Relaxed structures from a DFT study of N on O's site next to interstitial H in MgO (Fm-3m)

They can include metastable forms, forms that only their symmetry keeps from distorting, and reference structures, such as a clean host or a free molecule. Many lattices were held, and may come from another functional. Learned potentials proposed many of the starting structures, and made any amorphous part.

A supercell with the defect (1 H, 39 Mg, 1 N and 38 O atoms, charge +1, net moment 1 μB), relaxed in r2SCAN:
79
Lattice="-6.3057 4.2038 -6.3057 4.2038 6.3057 -6.3057 6.3057 -4.2038 -6.3057" pbc="T T T"
O 4.193 6.312 -16.808
Mg 2.106 4.215 -14.717
O 4.202 4.202 -14.713
Mg 6.303 4.203 -14.724
O 2.098 6.31 -14.716
O 0.002 2.104 -12.605
Mg 2.102 2.113 -12.582
O 4.201 2.095 -12.614
Mg 6.3 2.073 -12.624
O 8.394 2.109 -12.601
Mg 10.483 2.104 -12.581
Mg 0.026 4.203 -12.634
O 2.109 4.2 -12.621
Mg 4.195 4.206 -12.618
O 6.299 4.222 -12.585
O 0.006 6.304 -12.612
Mg 2.103 6.312 -12.616
Mg 0 8.394 -12.595
Mg -1.946 4.269 -10.575
Mg 2.1 -0.004 -10.498
O 4.206 -0.01 -10.506
Mg 6.304 -0.009 -10.51
O 8.412 0.007 -10.511
O -2.135 2.129 -10.511
Mg 0.008 2.097 -10.504
O 2.101 2.101 -10.504
Mg 4.18 2.072 -10.505
O 6.298 2.059 -10.511
Mg 8.409 2.092 -10.505
Mg 6.243 4.028 -10.526
O 0.035 4.21 -10.514
Mg 2.105 4.202 -10.505
O 4.197 4.186 -10.51
O -2.085 6.318 -10.518
Mg 0.025 6.326 -10.51
O 2.103 6.308 -10.507
Mg 4.154 6.296 -10.499
Mg -2.091 8.416 -10.509
O 0.002 8.408 -10.505
O 4.198 -2.102 -8.403
Mg 6.295 -2.102 -8.408
Mg -0.008 0.005 -8.412
O 2.101 0 -8.418
Mg 4.214 -0.002 -8.417
O 6.316 -0.009 -8.411
Mg -2.107 2.105 -8.408
O -0.006 2.106 -8.413
Mg 2.101 2.113 -8.414
O 4.207 2.1 -8.41
Mg 6.305 2.087 -8.393
O -2.133 4.205 -8.432
Mg 0.01 4.198 -8.403
O 2.103 4.209 -8.406
Mg 4.196 4.2 -8.4
O 6.297 4.211 -8.414
O -4.207 6.277 -8.425
Mg -2.102 6.303 -8.412
O -0.004 6.306 -8.402
Mg 2.095 6.309 -8.397
O 4.196 6.307 -8.387
Mg -4.264 4.219 -8.229
Mg 2.112 0.026 -6.387
Mg 4.203 -2.095 -6.303
O 0.011 0.002 -6.3
O 4.22 0.008 -6.32
O -2.105 2.105 -6.307
Mg -0.002 2.101 -6.31
O 2.105 2.108 -6.313
Mg 4.211 2.117 -6.321
O -4.21 4.206 -6.261
Mg -2.095 4.196 -6.292
O -0.004 4.197 -6.312
Mg 2.103 4.21 -6.314
O 4.205 4.21 -6.303
N 2.11 0.001 -4.206
Mg -2.102 2.106 -4.203
O 0.014 2.092 -4.205
Mg 2.116 2.18 -4.23
H 2.714 -0.579 -3.622

A supercell with the defect (1 H, 39 Mg, 1 N and 38 O atoms, charge +1, net moment 1 μB), relaxed in HSE06:
79
Lattice="-6.3057 4.2038 -6.3057 4.2038 6.3057 -6.3057 6.3057 -4.2038 -6.3057" pbc="T T T"
O 4.192 6.312 -16.808
Mg 2.107 4.213 -14.716
O 4.202 4.202 -14.713
Mg 6.302 4.201 -14.722
O 2.097 6.311 -14.716
Mg 4.194 6.31 -14.718
O 0.002 2.104 -12.604
Mg 2.103 2.115 -12.583
O 4.201 2.095 -12.614
Mg 6.299 2.074 -12.626
O 8.393 2.11 -12.601
Mg 10.48 2.105 -12.58
Mg 0.027 4.203 -12.635
O 2.11 4.201 -12.621
Mg 4.197 4.207 -12.618
O 6.298 4.229 -12.578
O 0.006 6.304 -12.612
Mg 2.104 6.312 -12.617
Mg 0 8.392 -12.593
Mg -1.936 4.27 -10.577
Mg 2.099 -0.004 -10.497
O 4.206 -0.01 -10.506
Mg 6.303 -0.011 -10.51
O 8.413 0.01 -10.512
O -2.141 2.133 -10.51
Mg 0.008 2.096 -10.505
O 2.101 2.102 -10.504
Mg 4.178 2.071 -10.506
O 6.297 2.053 -10.511
Mg 8.41 2.092 -10.505
Mg 6.242 4.015 -10.524
O 0.038 4.21 -10.515
Mg 2.106 4.202 -10.506
O 4.2 4.188 -10.509
O -2.087 6.317 -10.519
Mg 0.026 6.327 -10.509
O 2.103 6.308 -10.507
Mg 4.146 6.297 -10.499
Mg -2.09 8.417 -10.509
O 0.002 8.407 -10.505
O 4.198 -2.102 -8.402
Mg 6.296 -2.103 -8.409
O 2.101 0.001 -8.42
Mg 4.216 -0.003 -8.417
O 6.317 -0.011 -8.411
Mg -2.107 2.106 -8.409
O -0.006 2.107 -8.413
Mg 2.101 2.115 -8.416
O 4.208 2.1 -8.411
Mg 6.305 2.085 -8.392
O -2.139 4.204 -8.437
Mg 0.009 4.199 -8.402
O 2.103 4.21 -8.406
Mg 4.196 4.201 -8.401
O 6.297 4.214 -8.416
O -4.207 6.27 -8.432
Mg -2.105 6.301 -8.413
O -0.005 6.305 -8.403
Mg 2.095 6.31 -8.396
O 4.198 6.306 -8.388
Mg -4.266 4.218 -8.215
Mg 2.112 0.029 -6.4
Mg 4.2 -2.093 -6.302
O 0.014 0.003 -6.299
O 4.218 0.01 -6.319
O -2.105 2.105 -6.308
Mg -0.003 2.1 -6.31
O 2.106 2.107 -6.312
Mg 4.211 2.117 -6.321
O -4.21 4.206 -6.254
Mg -2.094 4.197 -6.292
O -0.004 4.196 -6.312
Mg 2.102 4.212 -6.316
O 4.205 4.21 -6.303
N 2.115 -0.002 -4.202
Mg -2.102 2.107 -4.203
O 0.016 2.09 -4.206
Mg 2.116 2.192 -4.233
H 2.72 -0.585 -3.617

A supercell with the defect (1 H, 39 Mg, 1 N and 38 O atoms, charge +1, net moment 1 μB), relaxed in PBEsol:
79
Lattice="-6.3057 4.2038 -6.3057 4.2038 6.3057 -6.3057 6.3057 -4.2038 -6.3057" pbc="T T T"
Mg 2.105 4.216 -14.719
O 4.202 4.203 -14.714
Mg 6.303 4.205 -14.725
O 2.098 6.31 -14.716
O 0.001 2.105 -12.605
Mg 2.101 2.112 -12.582
O 4.201 2.095 -12.614
Mg 6.3 2.072 -12.623
O 8.394 2.108 -12.602
Mg 10.485 2.103 -12.582
Mg 0.024 4.206 -12.633
O 2.108 4.202 -12.619
Mg 4.194 4.205 -12.62
O 6.299 4.207 -12.6
O 0.007 6.306 -12.612
Mg 2.104 6.314 -12.615
Mg 0 8.398 -12.6
Mg -1.961 4.271 -10.578
O -0.011 0.006 -10.502
Mg 2.099 -0.004 -10.498
O 4.205 -0.009 -10.507
Mg 6.306 -0.01 -10.511
O 8.412 0.003 -10.511
O -2.13 2.126 -10.513
Mg 0.006 2.098 -10.503
O 2.1 2.101 -10.503
Mg 4.182 2.073 -10.504
O 6.298 2.063 -10.513
Mg 8.407 2.092 -10.504
Mg 6.242 4.049 -10.536
O 0.032 4.211 -10.515
Mg 2.105 4.203 -10.504
O 4.192 4.183 -10.512
O -2.081 6.323 -10.517
Mg 0.025 6.326 -10.513
O 2.106 6.307 -10.508
Mg 4.173 6.295 -10.497
Mg -2.094 8.416 -10.511
O 0.002 8.41 -10.507
O 4.198 -2.103 -8.404
Mg 6.294 -2.098 -8.407
Mg -0.005 0.007 -8.411
O 2.102 -0.001 -8.413
Mg 4.211 0 -8.417
O 6.315 -0.007 -8.412
Mg -2.108 2.105 -8.408
O -0.006 2.106 -8.412
Mg 2.101 2.109 -8.41
O 4.207 2.101 -8.411
Mg 6.305 2.092 -8.397
O -2.129 4.207 -8.43
Mg 0.008 4.197 -8.404
O 2.102 4.209 -8.405
Mg 4.197 4.2 -8.401
O 6.298 4.212 -8.414
O -4.208 6.293 -8.411
Mg -2.102 6.305 -8.412
O -0.004 6.305 -8.405
Mg 2.096 6.307 -8.399
O 4.19 6.31 -8.383
Mg -4.268 4.23 -8.251
Mg 2.115 0.017 -6.36
Mg 4.203 -2.097 -6.305
O 0.01 0 -6.301
O 4.224 0.007 -6.325
O -2.105 2.105 -6.308
Mg -0.001 2.1 -6.31
O 2.105 2.106 -6.311
Mg 4.21 2.118 -6.322
O -4.211 4.208 -6.266
Mg -2.098 4.195 -6.293
O -0.005 4.196 -6.312
Mg 2.102 4.206 -6.311
O 4.205 4.21 -6.304
N 2.114 -0.004 -4.2
Mg -2.101 2.104 -4.205
O 0.011 2.093 -4.203
Mg 2.116 2.154 -4.222
H 2.724 -0.594 -3.608

A supercell with the defect (1 H, 39 Mg, 1 N and 38 O atoms, charge +1, net moment 1 μB), relaxed in RPBE:
79
Lattice="-6.3057 4.2038 -6.3057 4.2038 6.3057 -6.3057 6.3057 -4.2038 -6.3057" pbc="T T T"
Mg 2.105 4.216 -14.718
O 4.202 4.203 -14.713
Mg 6.303 4.205 -14.724
O 2.099 6.311 -14.715
O 0.001 2.104 -12.605
Mg 2.102 2.112 -12.583
O 4.201 2.096 -12.614
Mg 6.3 2.073 -12.623
O 8.395 2.108 -12.602
Mg 10.486 2.103 -12.583
Mg 0.024 4.206 -12.632
O 2.109 4.202 -12.619
Mg 4.195 4.205 -12.619
O 6.3 4.209 -12.599
O 0.006 6.305 -12.612
Mg 2.104 6.314 -12.615
Mg 0 8.397 -12.599
Mg -1.962 4.268 -10.574
O -0.01 0.007 -10.502
Mg 2.099 -0.003 -10.498
O 4.206 -0.01 -10.507
Mg 6.306 -0.011 -10.511
O 8.412 0.004 -10.51
O -2.129 2.126 -10.513
Mg 0.006 2.098 -10.503
O 2.1 2.101 -10.503
Mg 4.183 2.073 -10.505
O 6.299 2.063 -10.512
Mg 8.407 2.093 -10.504
Mg 6.245 4.05 -10.533
O 0.033 4.21 -10.514
Mg 2.105 4.203 -10.504
O 4.194 4.184 -10.512
O -2.083 6.321 -10.516
Mg 0.024 6.325 -10.512
O 2.105 6.307 -10.508
Mg 4.171 6.295 -10.497
Mg -2.094 8.417 -10.511
O 0.002 8.409 -10.506
O 4.199 -2.103 -8.404
Mg 6.294 -2.099 -8.407
Mg -0.005 0.006 -8.41
O 2.102 -0.001 -8.413
Mg 4.211 0 -8.417
O 6.315 -0.008 -8.412
Mg -2.108 2.105 -8.408
O -0.006 2.106 -8.411
Mg 2.101 2.109 -8.41
O 4.207 2.101 -8.411
Mg 6.305 2.092 -8.396
O -2.128 4.208 -8.429
Mg 0.008 4.197 -8.403
O 2.102 4.209 -8.405
Mg 4.197 4.2 -8.401
O 6.298 4.211 -8.414
O -4.207 6.292 -8.413
Mg -2.102 6.305 -8.411
O -0.004 6.305 -8.405
Mg 2.095 6.307 -8.399
O 4.191 6.309 -8.385
Mg -4.265 4.227 -8.252
Mg 2.115 0.018 -6.362
Mg 4.203 -2.097 -6.305
O 0.01 0 -6.3
O 4.223 0.006 -6.323
O -2.104 2.105 -6.308
Mg -0.001 2.1 -6.31
O 2.105 2.106 -6.311
Mg 4.209 2.117 -6.321
O -4.21 4.207 -6.265
Mg -2.098 4.195 -6.293
O -0.004 4.196 -6.311
Mg 2.102 4.206 -6.311
O 4.205 4.21 -6.304
N 2.109 0 -4.204
Mg -2.101 2.104 -4.205
O 0.012 2.092 -4.203
Mg 2.116 2.156 -4.222
H 2.714 -0.585 -3.617
